## C8H5FO4 (P21/m)
HSE results
computed least direct gap: 4.31 eV
computed band gap with spin-orbit coupling: 4.10 eV